{"compound": "α-cristobalite SiO2(101) surface with 4.9 single silanol groups per nm²", "system": "band of the skeletal bend at Si bonded to C and three O (mixed with the skeletal bend at C bonded to two C and Si; skeletal bend at CH bonded to two C; one mode per cell) at the reacting site after the step O-H* + SiPh(OMe)3 → O-SiPh(OMe)2* + MeOH, lateral cell size 1.6 nm²", "method": "DFT-PBEsol", "remark": "not checked against measurements; the product may have lower forms", "IR band intensity per simulation cell (electric field along the surface normal) [km/mol]": 0.6}
{"compound": "otherwise H-saturated Si(110) surface", "system": "band of the twist of SiH2 bonded to Cl and Si (one mode per cell) at the reacting site before the step SiH2Cl* → SiH* + HCl(g) (at two bonded surface atoms (Si-SiH2Cl and Si-H)), lateral cell size 1.3 nm²", "method": "DFT-PBEsol", "remark": "not checked against measurements; rough, from few k-points", "I_IR per cell (in-plane, x + y) [km/mol]": 21}